Formula & Symmetry & Method & E$_{form}$ [eV/atom] \\
\hline
monoclinic InGa$_2$Te$_3$ (indium gallium telluride) & C2/m, No. 12 & rev-vdW-DF2 & -0.3 \\